We ran r2SCAN+rVV10 on GeSeS [Pmm2] and found that its mean phonon frequency is 197 cm-1, its Debye temperature of the mean phonon frequency is 379 K, its widest phonon gap is 23 cm-1, its zero point energy is 36.7 meV/atom and its isochoric specific heat at 298 K is 0.371 J/(g K).